We ran r²SCAN on Al migration by the interstitial mechanism in zinc-blende ZnS (F-43m) (path: the lowest for long-range travel, charge +1) (remark: a rival form or path lies close; not checked against measurements) and found that its lowest eigenvalue of the saddle-point elastic dipole tensor relative to the orientation-averaged ground state (positive for lattice expansion) is -2.5 eV, its middle eigenvalue of ΔP = P_saddle − ⟨P_ground state⟩, with ⟨ ⟩ the average over orientations (positive for lattice expansion) is -0.6 eV and its max. principal value of the migration dipole tensor, transition state minus orientational average of the ground state (> 0 for expansion) is 11.5 eV.
We ran r²SCAN on the carbon–vacancy pair moving on the oxygen sublattice in alpha-quartz GeO2 (path: the lowest for long-range travel along one line, charge -2) (remark: a rival form or path lies close; not checked against measurements) and found that its lowest eigenvalue of the saddle-point elastic dipole tensor relative to the orientation-averaged ground state (positive for lattice expansion) is -7.7 eV, its middle eigenvalue of ΔP = P_saddle − ⟨P_ground state⟩, with ⟨ ⟩ the average over orientations (positive for lattice expansion) is 4.3 eV and its max. principal value of the migration dipole tensor, transition state minus orientational average of the ground state (> 0 for expansion) is 9.9 eV.